DFT results

Within MACE-MPA-0 (machine-learned potential), NiRu4Zr5 in P4/mmm (remark: without LO-TO splitting) is found to have a top zone-centre optical mode of 240 cm-1. ScCaSe2 in P4/nmm was studied in PET-MAD-S 1.6 (machine-learned potential) (remark: without LO-TO splitting), where its top zone-centre optical mode equals 246 cm-1. GaNi2Mg in P4/mmm was studied in DFT (PBEsol) (remark: without LO-TO splitting), where its top zone-centre optical mode equals 296 cm-1. Within PET-MAD-S 1.6 (machine-learned potential), Al4GaP2As3 in I-4m2 (remark: without LO-TO splitting) is found to have a top zone-centre optical mode of 438 cm-1. ZrTeS4 in P2/m was studied in rVV10 (remark: without LO-TO splitting), where its top zone-centre optical mode equals 302 cm-1. Within EAM (force field), PtCo2Fe in I-4m2 (remark: without LO-TO splitting) is found to have a top zone-centre optical mode of 277 cm-1. CuFrAs in C2/m was studied in PET-MAD-S 1.6 (machine-learned potential) (remark: without LO-TO splitting), where its top zone-centre optical mode equals 296 cm-1. Al2CuNi3 in Cmmm was studied in MACE-MPA-0 (machine-learned potential) (remark: without LO-TO splitting), where its top zone-centre optical mode equals 318 cm-1. Within PET-OMat-S (machine-learned potential), ZnIr2Cr in P4/mmm (remark: without LO-TO splitting) is found to have a top zone-centre optical mode of 277 cm-1. ZrSnSe4 in Pmn21 was studied in rVV10 (remark: without LO-TO splitting), where its top zone-centre optical mode equals 227 cm-1. Within SevenNet-l3i5+D3(BJ) (machine-learned potential), GaSeF in Pnnm (remark: without LO-TO splitting) is found to have a top zone-centre optical mode of 527 cm-1. Within PET-OMat-S (machine-learned potential), Ni2PtCo in I4/mmm (remark: without LO-TO splitting) is found to have a top zone-centre optical mode of 236 cm-1.